r2SCAN meta-GGA gives the Mo (bcc) grain boundary (Σ3, twist, (110) plane) with In solute (solute coverage of one atom per 0.84 nm²) (remark: this method missed its lab check) a min E_seg vs. substitutional solute in bulk Mo (E_seg < 0: segregation favored) of -0.13 eV.